We ran optB88-vdW//r2SCAN+rVV10 on the reaction O-H* + ZnEt2 → O-ZnEt* + C2H6 (ZnEt2 = diethylzinc) at a full inhibitor layer of aniline (bound by aniline + OH* → C6H6N* + H2O; 4.2 per nm²), less one molecule per cell, on a-HfO$_{2}$ slab with 6.7 surface OH per nm² (1.19 nm² cell) (remark: not checked against measurements; one patch of a glass that a learned potential made) and found that its E$_{TS}$ relative to the separated reactants is -0.13 eV, its activation energy E$_{a}$ referenced to the adsorbed state is 0.69 eV, its change in transition-state energy due to the inhibitor (inhibited − uninhibited, most favorable site on each) is 0.18 eV, its energy of the adsorbed products relative to the separated reactants is -1.72 eV and its reaction energy between isolated reactants and isolated products is -1.63 eV. We ran r2SCAN+rVV10 on the reaction Ru(tmm)(CO)3 → Ru(CO)3* + tmm* (Ru(tmm)(CO)3 = tricarbonyl(trimethylenemethane)ruthenium) at a full inhibitor layer of 2,2,6,6-tetramethyl-3,5-heptanedione (enol) (bound by Hthd → C11H19O2* + ½ H2; 1.3 per nm²) on pristine Cu(111) (1.48 nm² cell) (remark: not checked against measurements; a higher saddle may lie on the way; from a constrained structure, not a true saddle; the inhibitors move aside, over an unknown barrier; the top may be a constrained point on the way into the layer) and found that its E$_{TS}$ relative to the separated reactants is -0.26 eV and its change in transition-state energy due to the inhibitor (inhibited − uninhibited, most favorable site on each) is 0.27 eV. When the reaction Ru(tmm)(CO)3 → C7H5O3Ru* + H* (by C-H scission; Ru(tmm)(CO)3 = tricarbonyl(trimethylenemethane)ruthenium) at a full inhibitor layer of butylsilane (bound by SiH3(nBu) → SiC4H10* + H2; 6.3 per nm²), less one molecule per cell, on pristine Ru(0001) (1.57 nm² cell) is calculated with rev-vdW-DF2//r2SCAN+rVV10 (remark: not checked against measurements; from a constrained structure, not a true saddle; the inhibitors move aside, over an unknown barrier; the reference layer relaxed to a lower form), the E$_{TS}$ relative to the separated reactants is 4.65 eV, the activation energy E$_{a}$ referenced to the adsorbed state is 5.03 eV and the change in transition-state energy due to the inhibitor (inhibited − uninhibited, most favorable site on each) is 7.69 eV. We ran optB88-vdW//r2SCAN+rVV10 on the reaction TiBr4 → TiBr3* + Br* at a full inhibitor layer of butanethiol (bound by BuSH → C4H9S* + ½ H2; 5.6 per nm²), less one molecule per cell, on bare TiN(100) (1.78 nm² cell) (remark: not checked against measurements; an unconfirmed saddle; the inhibitors move aside, over an unknown barrier; the reference layer relaxed to a lower form) and found that its E$_{TS}$ relative to the separated reactants is 0.57 eV, its activation energy E$_{a}$ referenced to the adsorbed state is 1.18 eV and its change in transition-state energy due to the inhibitor (inhibited − uninhibited, most favorable site on each) is 3.55 eV. When the reaction Ru(tmm)(CO)3 → Ru(tmm)(CO)2* + CO* (Ru(tmm)(CO)3 = tricarbonyl(trimethylenemethane)ruthenium) at a full inhibitor layer of aniline (bound by aniline → C6H6N* + ½ H2; 3.5 per nm²) on W(110), with half a layer of O in threefold hollows (2×1) (1.70 nm² cell) is calculated with optB88-vdW//r2SCAN+rVV10 (remark: not checked against measurements; from a constrained structure, not a true saddle), the E$_{TS}$ relative to the separated reactants is 3.26 eV, the activation energy E$_{a}$ referenced to the adsorbed state is 3.81 eV and the change in transition-state energy due to the inhibitor (inhibited − uninhibited, most favorable site on each) is 3.86 eV. When the reaction O-H* + Mn(iPr-amd)2 → O-Mn(iPr-amd)* + HiPr-amd (Mn(iPr-amd)2 = bis(N,N'-diisopropylacetamidinato)manganese) at a full inhibitor layer of (dimethylamino)trimethylsilane (bound by SiMe3(NMe2) + H* → SiC3H9* + C2H7N; 0.7 per nm²) on SiOCH, modeled as methylated amorphous SiO$_{2}$ with 2.8 Si-CH$_{3}$ and 1.4 OH per nm² (1.45 nm² cell) is calculated with HSE06-D3(BJ)//r2SCAN+rVV10 (remark: not checked against measurements; from a constrained structure, not a true saddle; one patch of a glass that a learned potential made; the slab may have a lower form), the E$_{TS}$ relative to the separated reactants is -0.82 eV and the activation energy E$_{a}$ referenced to the adsorbed state is 0.29 eV.